Simulation summary

r2SCAN predicts that the (010) surface of LaPt2GeSi (Pmm2) (10.8 Å film) has a N(E) within ~0.2 eV of EF of 0.400 states/eV per atom. PBE predicts that PtNiGe (Pmmn) has a N(E) within ~0.2 eV of EF of 0.517 states/eV per atom. r2SCAN predicts that a (100)-oriented surface of ordered W0.6Mo0.4 (C2/m) (19.2 Å thick film) has a N(E) within ~0.2 eV of EF of 0.611 states/eV per atom. PBEsol gives a film with its surfaces parallel to the (100) planes of NbWGe2Si2 (roughly 12 angstroms thick, using the ordered phase's crystallographic axes, outermost germanium atoms replaced by platinum) a N(E) within ~0.2 eV of EF of 0.492 states/eV per atom.